DFT results

compound  symmetry  system  functional  remark  volume [Å³ per atom]
hexagonal ordered NbW0.5Mo0.5S4  P-6m2  +1% uniaxial strain along [11-20]  GFN1-xTB (tight binding)  doubtful: it relaxed to a cell whose proportions differ from the given one's by over 8%  17.0
trigonal ordered W0.5Mo0.5SSe  P3m1  -  GFN1-xTB (tight binding)  -  18.3
rhombohedral HfNbCN  R3m  -  GGA-PBEsol  -  11.3
rhombohedral Ti2TaWCo8  R3m  -1% biaxial strain in the (0001) plane  GGA-PBE  -  12.1